Compound & Symmetry & Case & Theory & Remark & Result \\
\hline
trigonal Au$_4$Ga$_3$Sn$_3$ & P3m1 & neutral antisite Ga on the Au sublattice (GaAu) (site 2 of 4), 40-atom simulation cell, with respect to the elemental phases & r2SCAN+SOC & doubtful: it includes the strain energy of another functional's geometry & energy of formation 0.7 eV \\
(010) monoclinic AlBiTe$_3$ surface & P2$_1$/m & 16.6 Å thick film & HSE06 & - & VBM depth below vacuum 5.6 eV \\
hexagonal GaHf$_3$Mn$_3$Sb$_2$ & P-62m & - & PBEsol & - & volume 18 Å3/atom \\
(110) orthorhombic AuCsSe$_3$U surface & Cmcm & 4.0 Å thick film & PBEsol & - & surface energy 0.6 J/m^2 \\
monoclinic AlN$_6$Sc$_4$Y & Cm & neutral vacancy on the N sublattice (VN) (next to 2 Al and 4 Sc), 24-atom simulation cell, with respect to the elemental phases & r2SCAN & - & energy of formation 3.7 eV \\
monoclinic As$_2$In$_7$P$_4$Sb & Cm & S dopant on a P site (SP) (site 3 of 4), 1/12 substitution & HSE06 & - & computed E$_{gap}$ (HOMO-LUMO) 0.000 eV \\
monoclinic Bi$_3$SbY$_4$ & P2/c & As dopant on a Bi site (AsBi) (site 3 of 3), 1/12 substitution & PET-OMat-S (machine-learned potential) & - & substitutional energy -1.1 eV \\
triclinic Ga$_2$LaSr & P-1 & Ge dopant on a Ga site (GeGa) (8-fold site), 1/16 substitution & r2SCAN & - & electronic density of states near the Fermi level (within about 0.4 eV) 0.675 states/eV per atom \\
orthorhombic Au$_{14}$CuIn & Amm2 & - & r2SCAN & - & electronic density of states near the Fermi level (within about 0.4 eV) 0.282 states/eV per atom \\
rhombohedral molybdenum diboride & - & W dopant on a Mo site (WMo), 1/8 substitution & r2SCAN & - & unit-cell parameter a 3.014 Å; lattice constant c 20.87 Å; mean dopant-site bond length (CN = 10) 2.337 Å; relative change in volume per atom 0.010 % \\
HfMnAu4 & P4/mmm & (110) surface, 9.8 Å film & HSE06 & - & electronic density of states near the Fermi level (within about 0.2 eV) 0.383 states/eV per atom; spin polarization near E$_F$ -6.89 %; largest atomic spin magnetic moment 4.509 μ_B \\
monoclinic O$_6$Sn$_5$ & P2$_1$/c & Se dopant on an O site (SeO) (site 2 of 3), 1/24 substitution & LDA & - & computed maximum gap around the Fermi energy 1.556 eV; computed E$_{gap}$ (HOMO-LUMO) 1.556 eV \\
tetragonal Ga$_6$HfSc & P4/mmm & - & v2-sregTM & - & electronic density of states near the Fermi level (within about 0.4 eV) 0.325 states/eV per atom \\
(100) tetragonal HfNbSn surface & I4/mmm & 8.0 Å thick film & r2SCAN+SOC & - & work function Φ 4.4 eV \\
Li5Tl2 & R-3m & - & r2SCAN & - & electronic density of states near the Fermi level (within about 0.4 eV) 0.334 states/eV per atom \\
(100) monoclinic Ge$_2$Sn surface & C2/m & 9.0 Å thick hydrogen-passivated film & rMS-RPBEl & - & computed band gap 0.8 eV \\
tetragonal SnS (stannous sulfide) & P4/nmm & (001) surface, 23.0 Å thick film & optB86b-vdW & doubtful: it includes the strain energy of another functional's geometry & surface energy 0.3 J/m^2 \\
tetradymite-type Sb$_2$SeTe$_2$ & - & Ti dopant on a Sb site (TiSb), 1/14 substitution & PBEsol+SOC & doubtful: the moment doesn't fit the electron count, so bands are partly filled on this k-mesh & total spin moment per cell 0.611 μ_B; largest atomic spin magnetic moment 0.452 μ_B; maximum on-site orbital magnetic moment (absolute value) 0.051 μ_B \\
La2CoSi & R3m & (11-20) surface, 8.1 Å film & r2SCAN & - & ⟨d$_{NN}$⟩ 2.523 Å; z$_{max}$ − z$_{min}$ of the slab's atomic positions 6.428 Å; minimum atomic pair distance r$_{min}$ 2.321 Å \\
IrCo4Pt & P-3m1 & (10-10) surface, 11.3 Å film & HSE06 & - & work function Φ 4.6 eV \\
hexagonal NTiZr$_2$ & P6$_3$/mmc & - & r2SCAN & - & computed band gap 0.0 eV \\
ZrAuGa & P63mc & (11-20) surface, 4.4 Å film & HSE03 & - & work function Φ 4.5 eV \\
monoclinic Hf$_3$S$_5$Se$_3$Ti & Cm & Sb dopant on a Se site (SbSe) (next to 2 Hf and 1 Ti), 1/9 substitution & optB88-vdW & doubtful: it includes the strain energy of another functional's geometry & substitutional energy 2.4 eV \\
tetragonal CaLa$_2$Zn$_3$ & P4/mmm & - & r2SCAN & - & volume 26 Å3/atom \\